Computed values

r2SCAN+rVV10 predicts that the reaction O-ZnMe* + O3 → O-Zn(OOOMe)* (oxidant's insertion; following O-H* + ZnMe2 → O-ZnMe* + CH4; the grafted Zn is bonded to one O of the surface) on α-cristobalite SiO2(101) with 4.9 single silanols per nm² (1.63 nm² cell) has a d(Zn–O) at the TS (bond formed) of 1.96 angstrom, a d(C–O) at the TS (bond formed) of 2.41 angstrom, a TS bond length of the Zn–C bond that is cleaved of 2.47 angstrom and a lower bound on the imaginary vibrational wavenumber of the transition state of 168 cm^-1.